WC gives a (0 1 0) slab of orthorhombic Nb2AsP (Imm2) (5.1 Å film) a density of states within about 0.2 eV of the Fermi level of 0.886 states/eV per atom. r2SCAN gives tetragonal NbSiAs (P4/nmm) a density of states within about 0.2 eV of the Fermi level of 0.171 states/eV per atom.